| crystal | symmetry | case | method | remark | net magnetization [μB/atom] |
|---|---|---|---|---|---|
| MnAg<sub>7</sub>AuCu<sub>2</sub> | Cm | - | DFT (r2SCAN) | - | 0.40 |
| CoGe (100) | Pnma | 8.0 Å film | DFT (PBEsol) | - | 0.37 |
| Nb<sub>2</sub>Co<sub>7</sub> | - | (001) thin film, about 12 Å thick | HSE12s | - | 1.44 |
| NaFeH<sub>3</sub> | P6<sub>3</sub>/mmc | - | r2SCAN-L | - | 0.35 |
| CaMnIrGe<sub>2</sub> (100) | I-4m2 | 8.0 Å film | HISS | - | 0.78 |
| PtCu<sub>4</sub> | - | (001) thin film, about 7 Å thick, with Co for the outermost Cu | DFT (PBEsol) | - | 0.80 |
| RhAg<sub>2</sub>F<sub>8</sub> (001) | C2/m | 8.7 Å film | DFT (PBEsol) | - | 0.17 |
| Cs<sub>2</sub>MnBr<sub>6</sub> (110) | Fm-3m | 11.2 Å film | hybrid DFT (HSE06) | - | 0.33 |
| V2Pt3Pd | Cmmm | (010) surface, 11.4 Å film | hybrid DFT (HSE06) | - | 0.68 |
| Mn<sub>4</sub>Co<sub>4</sub>SiGe<sub>3</sub> | Pm | - | DFT (r2SCAN) | - | 1.33 |
| Co7Pt | Fm-3m | - | PBEsol+SOC | - | 1.49 |
| FeIr<sub>2</sub>Ga<sub>4</sub> | C2/m | - | DFT (r2SCAN) | - | 0.36 |
| Ti<sub>2</sub>FePtN | Cmmm | - | DFT (r2SCAN) | - | 0.43 |
| Ba3NiO4 | R-3c | - | hybrid DFT (HSE06) | - | 0.25 |
| Mn<sub>2</sub>PtNi<sub>9</sub> (0001) | P-3m1 | 6.1 Å film | DFT (PBEsol) | - | 1.12 |
| Rh<sub>2</sub>CoAl | - | (11-20) thin film, about 8 Å thick, with Pt for the outermost Al | DFT (PBEsol) | - | 0.44 |
| Fe<sub>2</sub>Co<sub>3</sub>Ni<sub>4</sub> (100) | C2/m | 10.0 Å film | TM | - | 1.53 |
| Ni5Si | Cmmm | (010) surface, 15.3 Å film | DFT (PBEsol) | - | 0.12 |
| PbSb2O6-type MnSb<sub>2</sub>O<sub>6</sub> (11-20) | - | 5.2 Å film | hybrid DFT (HSE06) | doubtful: the cell's symmetry or starting geometry may have kept it from a lower structure | 0.33 |
| Co5Ni4CuAg2 | Cm | - | DFT (r2SCAN) | - | 1.01 |
| Fe2Si | P4/mmm | (110) surface, 7.8 Å film | DFT (PBEsol) | - | 0.99 |
| Fe<sub>3</sub>Ir (0001) | R-3m | 5.1 Å film | DFT (PBEsol) | - | 2.00 |
| MnSn4Te5 | I4 | (110) surface, 13.8 Å film | HSE12s | not the ground state | 0.50 |
| Fe5Co2Ni5 | C2/m | - | DFT (PBEsol) | - | 1.60 |
| ScMnRh<sub>2</sub> | Fm-3m | - | PBEsol+SOC | - | 1.07 |
| Ca<sub>4</sub>FeO<sub>5</sub> (100) | I4/m | 3.7 Å film | DFT (r2SCAN) | - | 0.40 |
| CrAl<sub>8</sub> (001) | I4/mmm | 3.9 Å film | DFT (r2SCAN) | - | 0.46 |
| FePt<sub>2</sub>Ni<sub>8</sub> | - | (100) thin film, about 12 Å thick (on the ordered crystal's own axes) | AM05 | - | 0.80 |
| BaSr3TiCoO8 | Amm2 | - | DFT (r2SCAN) | - | 0.07 |
| Rb<sub>2</sub>P<sub>2</sub>MnS<sub>6</sub> (010) | P2<sub>1</sub>/c | 18.3 Å film | DFT (PBEsol) | - | 0.45 |
| Ti<sub>4</sub>Ir<sub>2</sub>Co<sub>4</sub>NiPtAl<sub>4</sub> | I-42m | - | DFT (PBEsol) | - | 0.18 |
| PdNiF<sub>6</sub> (11-20) | R-3 | 9.8 Å film | HISS | - | 0.25 |